First-principles data

At the HSE06 on r2SCAN geometries level, the recoil ejection of O from the surface of amorphous HfO2 (bare surface) (1.19 nm² slab at 0 K, O launched along the outward normal from 1.21 Å below the top atom, 3 bonds to substrate Hf) (remark: not checked against measurements; a learned potential made the glass) shows an unrelaxed removal energy of neutral O (all atoms fixed) of 9.32 eV.

At the RPBE on r2SCAN geometries level, the recoil ejection of F from the surface of HF-modified H-Si(111) (originally one H on each top Si, 2.6 HF/nm² added) (outward normal impulse on an outermost fluorine atom bound to 1 surface silicon atom, 1.15 nm² simulation cell at 0 K) (remark: the same calculation in r2SCAN missed its lab check on differences between elements' cohesive energies) shows an unrelaxed removal energy of neutral F (all atoms fixed) of 6.44 eV.

At the RPBE on r2SCAN geometries level, the recoil ejection of Br from the surface of initially clean asymmetric-dimer Ge(100)-p(2×2) with HBr added to a coverage of 3.1 × 10¹⁴ cm⁻² (outward normal impulse on an outermost bromine atom bound to 1 surface germanium atom, 1.28 nm² simulation cell at 0 K) (remark: the same calculation in r2SCAN missed its lab check on differences between elements' cohesive energies) shows an unrelaxed removal energy of neutral Br (all atoms fixed) of 2.96 eV.